Computed values

Al1 As3 Ga2 in I-4m2 was studied in GGA-PBEsol, where its lattice constant a equals 4.011 Å, its lattice constant c equals 16.98 Å, its density equals 4.755 g/cm³ and its mean distance to the nearest neighbour equals 2.454 Å.
Nb1 O6 Sr2 Ti1 in I4/m was studied in r2SCAN+rVV10, where its density of states within about 0.2 eV of the Fermi level equals 0.211 states/eV per atom.
A sheet of SnZrF6 (-1% biaxial strain in its plane) was studied in GGA-PBE, where its energy relative to the unstrained cell equals 1.730 meV/atom and its mean in-plane stress, positive in tension equals -0.651 N/m.
α-SnSe was studied in GGA-PBEsol, where its hole mass (harmonic mean over directions) equals 0.247 m_e. Experiment gives SnSe (Pnma) a hole mass of 0.15 m_e (orthorhombic, density-of-states).
Li3 Nb2 O9 Ta1 in Cm was studied in GGA-PBEsol, where its formation energy equals -2.6 eV/atom.
rutile-type RuO2 was studied in TPSS, where its density of states within about 0.2 eV of the Fermi level equals 0.509 states/eV per atom.
Within GGA-PBEsol, Bi1 Cu1 in P63/mmc (under uniaxial strain of +2.4% in the [1-100] direction) is found to have a lowest optical phonon at the zone centre (negative if imaginary) of 59.51 cm⁻¹.
Within r²SCAN, Ba1 Cd1 O1 S1 in Cmcm is found to have a lowest optical phonon at the zone centre (negative if imaginary) of -34.26 cm⁻¹, a mean electronic relative permittivity of 4.971 and a long-wavelength refractive index (mean over directions) of 2.230.
monoclinic ZrO2 in P21/c was studied in rigid-ion Morse (force field), where its energy relative to the Pca21 structure equals 5.28 meV/atom.
Pt2ReGa in Fm-3m (on the lattice of Pt2MnGa) was studied in LDA, where its density of states within about 0.2 eV of the Fermi level equals 1.082 states/eV per atom, its mean Fermi velocity equals 3.059 10⁵ m/s and its largest spin moment on one atom equals 0.000 μB.
Within MACE-MPA-0 (machine-learned potential), C4 Hf3 V3 in P3m1 is found to have a formation energy of -0.5 eV/atom.
Within GGA-PBEsol, Ga3 Ir4 Zr1 in Im-3m (lattice fixed to that of Ir4AlGa3) is found to have a mean distance to the nearest neighbour of 2.607 Å and a mean distance from the Zr site to its 8 nearest neighbours of 2.607 Å.
In2 N4 Sc1 Y1 in Cm ((100) in-plane biaxial strain of +2%) was studied in PET-MAD-S 1.6 (machine-learned potential), where its volume equals 13 Å³/atom.
Within GGA-PBE, Ni1 S4 Tm2 in Fd-3m is found to have a formation energy of -1.7 eV/atom.
Ag9 Bi1 Ge1 In1 in P3m1 was studied in PW91 (remark: doubtful: it includes the strain energy of another functional's geometry), where its formation energy equals 0.1 eV/atom.
Within r²SCAN, Sc2NbSbO8 in Cm is found to have a formation energy of -2.9 eV/atom.